Simulation summary

According to HSE06 hybrid DFT, V_{In}⁰ (site 4 of 4) in ordered InAs₀.₈₇₅Sb₀.₁₂₅ (R3) (simulation box of 32 atoms) has a computed occupied-unoccupied gap of 0.000 eV.

At the HSE06 hybrid DFT level, V_{Hf}⁰ (site 2 of 2) in TiHf₂GeO₈ (P2) (simulation box of 36 atoms) (remark: doubtful: two programs disagree under PBEsol) shows a computed occupied-unoccupied gap of 2.156 eV and a total magnetic moment per cell of 4 μB.